Computed values

With PBE, we obtain for Ho2CuGe4O12 in P-1, triclinic (remark: 4f moments left out) a magnetization M of 0.00 μB/atom.
Calculations on BiTeBr in P2_1/m, monoclinic with r2SCAN+D4 yield a magnetization M of 0.00 μB/atom.
With r2SCAN, we obtain for EuF2 in Fm-3m (remark: the magnetic order is undecided) a magnetization M of 2.33 μB/atom.
With r2SCAN, we obtain for CePtCu4 in F-43m, cubic a magnetization M of 0.00 μB/atom.
Calculations on CoMnP2O7 in C2, monoclinic with r2SCAN yield a magnetization M of 0.00 μB/atom.
With HSEsol, we obtain for Y4Ge2BrCl3 in Pmm2, orthorhombic a magnetization M of 0.00 μB/atom.
With r2SCAN+rVV10, we obtain for RbUF6 in Cmme, orthorhombic a magnetization M of 0.00 μB/atom.
With PBE, we obtain for NiCoGeO4 in Imma, orthorhombic a magnetization M of 0.00 μB/atom.